{"compound": "trigonal SnTiSe", "space_group": "P3m1, no. 156", "method": "r2SCAN+rVV10", "electronic DOS in a window of about ±0.4 eV centered on the Fermi energy [states/eV per atom]": 0.631}
{"compound": "tetragonal TaP2", "space_group": "I4/mmm, no. 139", "system": "neutral Ta antisite on the P site (Ta_P), 27-atom cell", "method": "PBE", "electronic DOS in a window of about ±0.4 eV centered on the Fermi energy [states/eV per atom]": 0.422}
{"compound": "trigonal Al2TiRu3", "space_group": "P-3m1, no. 164", "method": "WC", "electronic DOS in a window of about ±0.4 eV centered on the Fermi energy [states/eV per atom]": 0.596}
{"compound": "orthorhombic Pt3Pd3Fe2", "space_group": "Fmm2, no. 42", "method": "LDA", "electronic DOS in a window of about ±0.4 eV centered on the Fermi energy [states/eV per atom]": 1.011, "spin polarisation near the Fermi level [%]": -16.49, "max. atomic spin moment ms [Bohr magnetons]": 3.131}
{"compound": "Mo3ReS8", "space_group": "Pmm2", "system": "neutral S vacancy (site 4 of 4), 24-atom cell", "method": "LDA", "electronic DOS in a window of about ±0.4 eV centered on the Fermi energy [states/eV per atom]": 0.229}
{"compound": "monoclinic Sn2Si6Ge5C3", "space_group": "C2, no. 5", "method": "PBE", "electronic DOS in a window of about ±0.4 eV centered on the Fermi energy [states/eV per atom]": 0.235, "mixing enthalpy with respect to Amm2 SnSi3Ge4 and Amm2 SnSi3C4 [meV per atom]": 372.5}
{"compound": "monoclinic Ga4In2PSb5", "space_group": "Pm, no. 6", "method": "PBEsol", "electronic DOS in a window of about ±0.4 eV centered on the Fermi energy [states/eV per atom]": 0.076}
{"compound": "orthorhombic PtSi", "method": "r²SCAN", "electronic DOS in a window of about ±0.4 eV centered on the Fermi energy [states/eV per atom]": 0.226}
{"compound": "WGeSi", "space_group": "Cm", "method": "LDA", "electronic DOS in a window of about ±0.4 eV centered on the Fermi energy [states/eV per atom]": 0.196}
{"compound": "tetragonal Ag2SrSi2", "space_group": "I4/mmm, no. 139", "system": "neutral Ag antisite on the Si site (Ag_Si), 25-atom cell", "method": "PBE", "electronic DOS in a window of about ±0.4 eV centered on the Fermi energy [states/eV per atom]": 0.330}
{"compound": "AgAlTe2", "space_group": "Pm", "system": "Ni substituting for Ag (site 2 of 4), 1 in 8", "method": "PBEsol", "electronic DOS in a window of about ±0.4 eV centered on the Fermi energy [states/eV per atom]": 0.449}
{"compound": "hexagonal Sn3Pt2", "space_group": "P63/mmc, no. 194", "method": "r²SCAN", "electronic DOS in a window of about ±0.4 eV centered on the Fermi energy [states/eV per atom]": 0.268}
{"compound": "orthorhombic Al6Cu5Rh", "space_group": "Pmmm, no. 47", "system": "neutral Al antisite on the Cu site (Al_Cu) (next to 8 Al, 5 Cu and 1 Rh), 24-atom cell", "method": "PBEsol", "electronic DOS in a window of about ±0.4 eV centered on the Fermi energy [states/eV per atom]": 0.241}
{"compound": "trigonal Zr6CN5", "space_group": "P-3m1, no. 164", "method": "LDA", "electronic DOS in a window of about ±0.4 eV centered on the Fermi energy [states/eV per atom]": 0.307}
{"compound": "cubic Co7Sc4Ge6", "space_group": "Im-3m, no. 229", "system": "neutral vacancy on the Ge sublattice (V_Ge), 34-atom cell", "method": "revPBE", "electronic DOS in a window of about ±0.4 eV centered on the Fermi energy [states/eV per atom]": 0.722}
{"compound": "hexagonal Ni3Mo2P", "space_group": "P63/mmc, no. 194", "method": "LDA", "electronic DOS in a window of about ±0.4 eV centered on the Fermi energy [states/eV per atom]": 0.849}
{"compound": "trigonal MoTaS2Te2", "space_group": "P3m1, no. 156", "system": "Bi incorporated on the Te sublattice (Bi_Te) (next to 3 Mo), 12.5% Bi", "method": "PBE+D3(BJ)", "remark": "doubtful", "electronic DOS in a window of about ±0.4 eV centered on the Fermi energy [states/eV per atom]": 0.559}
{"compound": "MoWTe4", "system": "atomically thin sheet", "method": "PBEsol", "electronic DOS in a window of about ±0.4 eV centered on the Fermi energy [states/eV per atom]": 0.255}
{"compound": "O3-TiNaO2", "system": "neutral vacancy on the Ti sublattice (V_Ti), 28-atom cell", "method": "r²SCAN", "electronic DOS in a window of about ±0.4 eV centered on the Fermi energy [states/eV per atom]": 0.209, "spin polarisation near the Fermi level [%]": 79.39, "max. atomic spin moment ms [Bohr magnetons]": 0.459}
{"compound": "cubic ReVSr2O6", "space_group": "Fm-3m, no. 225", "system": "N incorporated on the O sublattice (N_O), 16.7% N", "method": "PBE", "electronic DOS in a window of about ±0.4 eV centered on the Fermi energy [states/eV per atom]": 0.374}
{"compound": "hexagonal GaFe3Ti2", "space_group": "P63/mmc, no. 194", "method": "r²SCAN", "remark": "doubtful", "electronic DOS in a window of about ±0.4 eV centered on the Fermi energy [states/eV per atom]": 0.558, "spin polarisation near the Fermi level [%]": 0.30, "max. atomic spin moment ms [Bohr magnetons]": 2.136}
{"compound": "tetragonal Ti2ZrN3", "space_group": "I4/mmm, no. 139", "system": "neutral vacancy on the N sublattice (V_N) (next to 5 Ti and 1 Zr), 30-atom cell", "method": "r2SCAN+SOC", "electronic DOS in a window of about ±0.4 eV centered on the Fermi energy [states/eV per atom]": 0.426}
{"compound": "rhombohedral Cu3InO2", "space_group": "R-3m, no. 166", "system": "N incorporated on the O sublattice (N_O), 1 in 8", "method": "PBE", "remark": "doubtful", "electronic DOS in a window of about ±0.4 eV centered on the Fermi energy [states/eV per atom]": 0.160}
{"compound": "monoclinic CaLi2RbSe4", "space_group": "Cm, no. 8", "method": "PBE", "remark": "doubtful", "electronic DOS in a window of about ±0.4 eV centered on the Fermi energy [states/eV per atom]": 0.206}